Computed values

Q: What does r2SCAN+rVV10 give for a 5-atom W cluster on Al(111) (lowest heaped or upright form)?
A: The shortest W-W bond length in the cluster is 2.39 Å, the nearest-neighbour distance to surface Al is 2.55 Å, the net spin magnetization of the cluster by Hirshfeld partitioning is 0.0 Bohr magnetons and the cluster/support interaction energy with the isolated cluster kept at its adsorbed geometry (positive for attraction) is 11.31 eV.

Q: What does PBEsol give for a 5-atom W cluster on θ-TaN(0001) terminated by one monolayer of NH in the next N positions (energetically best arrangement flat on the substrate) (remark: an idealized termination)?
A: The shortest W-W bond length in the cluster is 2.25 Å, the nearest-neighbour distance to surface N is 2.00 Å, the sum of the Bader charges of the cluster atoms is 1.78 e, the net spin magnetization of the cluster by Hirshfeld partitioning is 0.9 Bohr magnetons and the cluster/support interaction energy with the isolated cluster kept at its adsorbed geometry (positive for attraction) is 4.90 eV.

Task: estimate the r2SCAN+rVV10 result for W_2/CH$_{3}$–Si(111) (one CH$_{3}$ on each top-layer Si atom) (lowest in energy among the heaped or upright isomers).
Answer: shortest W-W bond length in the cluster 2.11 Å, nearest-neighbour distance to surface H 2.28 Å, sum of the Bader charges of the cluster atoms 0.14 e, net spin magnetization of the cluster by Hirshfeld partitioning 0.4 Bohr magnetons and cluster/support interaction energy with the isolated cluster kept at its adsorbed geometry (positive for attraction) 0.54 eV

Q: What does PBEsol give for W6 cluster adsorbed on the bare TiN(111) surface with Ti termination (lowest in energy among the heaped or upright isomers) (remark: the slab's magnetism may be an artefact)?
A: The shortest W-W bond length in the cluster is 2.40 Å, the nearest-neighbour distance to surface Ti is 2.55 Å, the sum of the Bader charges of the cluster atoms is -2.74 e, the net spin magnetization of the cluster by Hirshfeld partitioning is 0.0 Bohr magnetons and the cluster/support interaction energy with the isolated cluster kept at its adsorbed geometry (positive for attraction) is 18.66 eV.